{"formula": "AgAlSnSe4", "sg": "I-4", "xc": "r²SCAN+rVV10", "mass density [g/cc]": 5.06, "energy above the lowest-energy combination of other phases [meV per atom]": 14, "cohesion energy [eV per atom]": 3.61}
{"formula": "trigonal Ag1 Cl6 Rb2 Rh1", "sg": "P-3m1", "xc": "r²SCAN+rVV10", "mass density [g/cc]": 3.70, "energy above the lowest-energy combination of other phases [meV per atom]": 21, "cohesion energy [eV per atom]": 3.31}
{"formula": "Sc5CN4", "sg": "I4/m", "xc": "r2SCAN meta-GGA", "mass density [g/cc]": 4.18, "energy above the lowest-energy combination of other phases [meV per atom]": 101, "cohesion energy [eV per atom]": 6.45, "N(EF) [per eV per atom]": 0.28}
{"formula": "rhombohedral GaS (gallium monosulfide)", "sg": "R3m", "xc": "r2SCAN meta-GGA", "mass density [g/cc]": 3.75, "energy above the lowest-energy combination of other phases [meV per atom]": -94, "cohesion energy [eV per atom]": 3.67, "measured": "GaS (P63/mmc): density = 3.86 g/cm³ (298 K)"}